First-principles data

PBEsol on r2SCAN geometries predicts that Cr diffusion via vacancies in hexagonal N1 V1 [P-6m2] (on V's site, paired with a vacancy of V) (remark: the same calculation in r2SCAN missed its lab check) has an activation energy of diffusion at a fixed vacancy concentration of 2.86 eV.